First-principles data

Iodine incorporated on the bromine sublattice (I_Br) in AuSe6Br2 (No. 2) (1 in 6) was studied in r2SCAN+D3(BJ) (remark: doubtful: the average over energy may be far from the value at the Fermi level itself, and can even change the other way), where its average DOS within approximately ±0.4 eV of the Fermi level equals 0.288 states/eV per atom.

Within WC, a barium substitutional (Ba_Nb) in columbium (12.5% Ba) is found to have an average DOS within approximately ±0.4 eV of the Fermi level of 1.273 states/eV per atom.

Neutral antisite indium on the thallium sublattice (In_Tl) in TlInSb4 (No. 191) (36-atom cell, from the pure elements) was studied in PET-OMat-S (machine-learned potential), where its ΔEf equals 0.14 eV.

Within r2SCAN+rVV10, yttrium incorporated on the scandium sublattice (Y_Sc) (site 3 of 3) in Sc5S6 (No. 12) (1 in 15) is found to have an average DOS within approximately ±0.4 eV of the Fermi level of 0.384 states/eV per atom.

Within PET-OMat-S (machine-learned potential), Sc2MgS4 thiospinel is found to have a formation enthalpy of -1.79 eV atom⁻¹.

Within HISS, ZrTi2Fe3 (No. 123) is found to have an average DOS within approximately ±0.4 eV of the Fermi level of 0.130 states/eV per atom.

Sb substituting for Se in MgCd3SeTe3 (Amm2) (1 in 4) was studied in DFT-r2SCAN, where its cell length a equals 4.527 angstrom, its b lattice parameter equals 9.146 angstrom, its lattice parameter c equals 12.97 angstrom, its doped-site bond distance d_avg, averaged over the 4 nearest neighbours equals 2.789 angstrom and its change in cell volume per atom equals 1.116 %.

Ti6AlSn (No. 164) was studied in DFT-r2SCAN, where its average DOS within approximately ±0.4 eV of the Fermi level equals 0.972 states/eV per atom.